monoclinic Nb₆MoRu₃ (P2₁/m), 99Ru nuclear gamma resonance (NGR) spectrum by r2SCAN meta-GGA → mean isomer shift against Ru metal 0.02 mm/s
hexagonal LaMgRu (P6̄2m), 99Ru nuclear gamma resonance (NGR) spectrum by r2SCAN meta-GGA → mean isomer shift against Ru metal -0.02 mm/s